First-principles data

Task: estimate the DFT-r2SCAN result for Rh3Zn2Si2 [R-3m].
Answer: states at the Fermi level per eV per atom of its element (Rh 4d) 0.51, states at the Fermi level per eV per atom of its element (Zn 3d) 0.018 and states at the Fermi level per eV per atom of its element (Si 3p) 0.33

Q: What does DFT-r2SCAN give for Sr3Nb4O12 [Im-3]?
A: The states at the Fermi level per eV per atom of its element (Sr 4d) is 0.023, the states at the Fermi level per eV per atom of its element (Nb 4d) is 0.79 and the states at the Fermi level per eV per atom of its element (O 2p) is 0.034.

Task: estimate the DFT-r2SCAN result for La4IrSn2 [C2/m, #12].
Answer: states at the Fermi level per eV per atom of its element (La 5d) 1.11, states at the Fermi level per eV per atom of its element (La 4f) 0.096, states at the Fermi level per eV per atom of its element (Ir 5d) 0.16, states at the Fermi level per eV per atom of its element (Sn 5s) 0.029 and states at the Fermi level per eV per atom of its element (Sn 5p) 0.33

Q: What does DFT-r2SCAN give for BaIr2GaGe [I4mm]?
A: The states at the Fermi level per eV per atom of its element (Ba 5d) is 0.37, the states at the Fermi level per eV per atom of its element (Ir 5d) is 0.34, the states at the Fermi level per eV per atom of its element (Ga 4s) is 0.070, the states at the Fermi level per eV per atom of its element (Ga 4p) is 0.22, the states at the Fermi level per eV per atom of its element (Ge 4s) is 0.045 and the states at the Fermi level per eV per atom of its element (Ge 4p) is 0.23.

Q: What does DFT-r2SCAN give for Ca2Co2RhIr2B4 [Fmmm, #69]?
A: The states at the Fermi level per eV per atom of its element (Ca 3d) is 0.19, the states at the Fermi level per eV per atom of its element (Co 3d) is 0.72, the states at the Fermi level per eV per atom of its element (Rh 4d) is 0.23, the states at the Fermi level per eV per atom of its element (Ir 5d) is 0.31 and the states at the Fermi level per eV per atom of its element (B 2p) is 0.33.

Q: What does r2SCAN+rVV10 give for Mn2RhS6 [C2/m, #12]?
A: The states at the Fermi level per eV per atom of its element (Mn 3d) is 0.063, the states at the Fermi level per eV per atom of its element (Rh 4d) is 0.68 and the states at the Fermi level per eV per atom of its element (S 3p) is 0.46.

Q: What does DFT-r2SCAN give for Sr2PdPt [Fm-3m, #225]?
A: The states at the Fermi level per eV per atom of its element (Sr 4d) is 0.097, the states at the Fermi level per eV per atom of its element (Pd 4d) is 0.018 and the states at the Fermi level per eV per atom of its element (Pt 5d) is 0.087.

Q: What does DFT-r2SCAN give for La5SnGe2 [I4/mcm]?
A: The states at the Fermi level per eV per atom of its element (La 5d) is 1.07, the states at the Fermi level per eV per atom of its element (La 4f) is 0.088, the states at the Fermi level per eV per atom of its element (Sn 5s) is 0.011, the states at the Fermi level per eV per atom of its element (Sn 5p) is 0.13, the states at the Fermi level per eV per atom of its element (Ge 4s) is 0.015 and the states at the Fermi level per eV per atom of its element (Ge 4p) is 0.23.

Task: estimate the r2SCAN+rVV10 result for AgNb3VS8 [R3m].
Answer: states at the Fermi level per eV per atom of its element (Ag 4d) 0.018, states at the Fermi level per eV per atom of its element (Nb 4d) 1.06, states at the Fermi level per eV per atom of its element (V 3d) 0.34 and states at the Fermi level per eV per atom of its element (S 3p) 0.12

Task: estimate the DFT-r2SCAN result for Na3Ag4F8 [C2/m, #12].
Answer: states at the Fermi level per eV per atom of its element (Ag 4d) 1.21 and states at the Fermi level per eV per atom of its element (F 2p) 0.33

Q: What does DFT-r2SCAN give for La2Pd4InGa3 [P-4m2]?
A: The states at the Fermi level per eV per atom of its element (Ga 4p) is 0.71.

Q: What does DFT-r2SCAN give for NbNi5Cu2 [I4/mmm, #139]?
A: The states at the Fermi level per eV per atom of its element (Nb 4d) is 0.41, the states at the Fermi level per eV per atom of its element (Ni 3d) is 0.40 and the states at the Fermi level per eV per atom of its element (Cu 3d) is 0.17.

Task: estimate the DFT-r2SCAN result for cubic Laves phase LuCo2 [Fd-3m].
Answer: states at the Fermi level per eV per atom of its element (Lu 5d) 0.31, states at the Fermi level per eV per atom of its element (Lu 4f) 0.007 and states at the Fermi level per eV per atom of its element (Co 3d) 1.36

Task: estimate the DFT-r2SCAN result for ScPdSn2 [P4/mmm].
Answer: states at the Fermi level per eV per atom of its element (Sc 3d) 0.74, states at the Fermi level per eV per atom of its element (Pd 4d) 0.27, states at the Fermi level per eV per atom of its element (Sn 5s) 0.062 and states at the Fermi level per eV per atom of its element (Sn 5p) 0.30

Task: estimate the DFT-r2SCAN result for Y6NiSe3S2 [C2/m].
Answer: states at the Fermi level per eV per atom of its element (Y 4d) 0.43, states at the Fermi level per eV per atom of its element (Ni 3d) 0.16, states at the Fermi level per eV per atom of its element (Se 4p) 0.064 and states at the Fermi level per eV per atom of its element (S 3p) 0.036

Q: What does DFT-r2SCAN give for LaRhGeF [P4/nmm]?
A: The states at the Fermi level per eV per atom of its element (La 5d) is 0.88, the states at the Fermi level per eV per atom of its element (La 4f) is 0.22, the states at the Fermi level per eV per atom of its element (Rh 4d) is 0.45, the states at the Fermi level per eV per atom of its element (Ge 4s) is 0.007, the states at the Fermi level per eV per atom of its element (Ge 4p) is 0.37 and the states at the Fermi level per eV per atom of its element (F 2p) is 0.046.

Q: What does DFT-r2SCAN give for CoNi2Zn3 [Cmmm, #65]?
A: The states at the Fermi level per eV per atom of its element (Co 3d) is 0.49, the states at the Fermi level per eV per atom of its element (Ni 3d) is 0.36 and the states at the Fermi level per eV per atom of its element (Zn 3d) is 0.010.

Q: What does DFT-r2SCAN give for La2Ir3Si5 [Ibam]?
A: The states at the Fermi level per eV per atom of its element (La 5d) is 0.41, the states at the Fermi level per eV per atom of its element (La 4f) is 0.073, the states at the Fermi level per eV per atom of its element (Ir 5d) is 0.33 and the states at the Fermi level per eV per atom of its element (Si 3p) is 0.24.

Task: estimate the DFT-r2SCAN result for B2 WMo [Pm-3m, #221].
Answer: states at the Fermi level per eV per atom of its element (W 5d) 0.28 and states at the Fermi level per eV per atom of its element (Mo 4d) 0.50

Task: estimate the DFT-r2SCAN result for Y3Ir2PtSn3 [P-62m, #189].
Answer: states at the Fermi level per eV per atom of its element (Y 4d) 0.42, states at the Fermi level per eV per atom of its element (Ir 5d) 0.46, states at the Fermi level per eV per atom of its element (Pt 5d) 0.10, states at the Fermi level per eV per atom of its element (Sn 5s) 0.015 and states at the Fermi level per eV per atom of its element (Sn 5p) 0.41

Task: estimate the DFT-r2SCAN result for Ba2RuRhGa6 [Immm].
Answer: states at the Fermi level per eV per atom of its element (Ba 5d) 0.63, states at the Fermi level per eV per atom of its element (Ru 4d) 0.85, states at the Fermi level per eV per atom of its element (Rh 4d) 0.51, states at the Fermi level per eV per atom of its element (Ga 4s) 0.010 and states at the Fermi level per eV per atom of its element (Ga 4p) 0.22

Q: What does r2SCAN+rVV10 give for Pt3Bi5Te [P2/m, #10]?
A: The states at the Fermi level per eV per atom of its element (Pt 5d) is 0.30, the states at the Fermi level per eV per atom of its element (Bi 6s) is 0.059, the states at the Fermi level per eV per atom of its element (Bi 6p) is 0.36, the states at the Fermi level per eV per atom of its element (Te 5s) is 0.039 and the states at the Fermi level per eV per atom of its element (Te 5p) is 0.33.

Task: estimate the r2SCAN+rVV10 result for Ba2CuSnS5 [Cmc2_1, #36].
Answer: states at the Fermi level per eV per atom of its element (Ba 5d) 0.042, states at the Fermi level per eV per atom of its element (Cu 3d) 0.78, states at the Fermi level per eV per atom of its element (Sn 5s) 0.006, states at the Fermi level per eV per atom of its element (Sn 5p) 0.005 and states at the Fermi level per eV per atom of its element (S 3p) 0.36

Q: What does DFT-r2SCAN give for Sr2PtAgSn2 [Pmc2_1, #26]?
A: The states at the Fermi level per eV per atom of its element (Sr 4d) is 0.44, the states at the Fermi level per eV per atom of its element (Pt 5d) is 0.34, the states at the Fermi level per eV per atom of its element (Ag 4d) is 0.060, the states at the Fermi level per eV per atom of its element (Sn 5s) is 0.035 and the states at the Fermi level per eV per atom of its element (Sn 5p) is 0.66.

Task: estimate the r2SCAN+rVV10 result for Tl3ThNp2Te6 [C2/m, #12].
Answer: states at the Fermi level per eV per atom of its element (Tl 6s) 0.005, states at the Fermi level per eV per atom of its element (Tl 6p) 0.034, states at the Fermi level per eV per atom of its element (Th 6d) 0.55, states at the Fermi level per eV per atom of its element (Th 5f) 0.34, states at the Fermi level per eV per atom of its element (Np 6d) 0.60 and states at the Fermi level per eV per atom of its element (Np 5f) 0.73

Task: estimate the DFT-r2SCAN result for Pt2Zn2Ga [P-3m1, #164].
Answer: states at the Fermi level per eV per atom of its element (Pt 5d) 0.27, states at the Fermi level per eV per atom of its element (Zn 3d) 0.013, states at the Fermi level per eV per atom of its element (Ga 4s) 0.11 and states at the Fermi level per eV per atom of its element (Ga 4p) 0.50

Q: What does DFT-r2SCAN give for VFe4Sn [F-43m, #216]?
A: The states at the Fermi level per eV per atom of its element (V 3d) is 0.69, the states at the Fermi level per eV per atom of its element (Fe 3d) is 0.35, the states at the Fermi level per eV per atom of its element (Sn 5s) is 0.051 and the states at the Fermi level per eV per atom of its element (Sn 5p) is 0.45.

Q: What does DFT-r2SCAN give for Co3MnTe4 [P-43m, #215]?
A: The states at the Fermi level per eV per atom of its element (Co 3d) is 0.29, the states at the Fermi level per eV per atom of its element (Mn 3d) is 0.034, the states at the Fermi level per eV per atom of its element (Te 5s) is 0.002 and the states at the Fermi level per eV per atom of its element (Te 5p) is 0.048.

Q: What does DFT-r2SCAN give for Au3Bi [P6_3/mmc, #194]?
A: The states at the Fermi level per eV per atom of its element (Au 5d) is 0.071, the states at the Fermi level per eV per atom of its element (Bi 6s) is 0.017 and the states at the Fermi level per eV per atom of its element (Bi 6p) is 0.50.

Q: What does DFT-r2SCAN give for Y5Ru4Ga [P4/mmm, #123]?
A: The states at the Fermi level per eV per atom of its element (Y 4d) is 0.41, the states at the Fermi level per eV per atom of its element (Ru 4d) is 0.50, the states at the Fermi level per eV per atom of its element (Ga 4s) is 0.024 and the states at the Fermi level per eV per atom of its element (Ga 4p) is 0.53.

Task: estimate the DFT-r2SCAN result for YCu9In2 [R-3m].
Answer: states at the Fermi level per eV per atom of its element (Y 4d) 1.01, states at the Fermi level per eV per atom of its element (Cu 3d) 0.12, states at the Fermi level per eV per atom of its element (In 5s) 0.066 and states at the Fermi level per eV per atom of its element (In 5p) 0.48

Task: estimate the DFT-r2SCAN result for Zr2Cu2GeSiAs2 [P-4m2, #115].
Answer: states at the Fermi level per eV per atom of its element (Zr 4d) 0.28, states at the Fermi level per eV per atom of its element (Cu 3d) 0.036, states at the Fermi level per eV per atom of its element (Ge 4s) 0.019, states at the Fermi level per eV per atom of its element (Ge 4p) 0.11, states at the Fermi level per eV per atom of its element (Si 3p) 0.13 and states at the Fermi level per eV per atom of its element (As 4s) 0.003